We ran PET-OMat-S (machine-learned potential) on As<sub>3</sub>BIn<sub>4</sub>Sb<sub>2</sub> (R3m, No. 160) ((11-20)-plane biaxial strain: +1%) and found that its E(ε) − E(0) is 1.698 meV atom⁻¹ and its mean biaxial stress (tension positive) is 0.939 GPa.